formula & theory & F–H bond length in the adsorbate [Å] \\
\hline
HF on θ-CuAl2(101), Al/Cu termination & rev-vdW-DF2 & 0.96 \\